When ordered Cd₀.₄Zn₀.₆Se₀.₄Te₀.₆ in R3m is calculated with DFT (PBE), the bulk modulus is 43 GPa.

We ran PBE0@PBE on the (010) facet of Al₂GeSiO₇ in Cm (film thickness 7.8 Å) and found that its ionization potential is 9.10 eV.